At the DFT (PBEsol) level, Ba7GaBi2O2 (I4/mmm) shows a volume of 34.0 Å³/atom.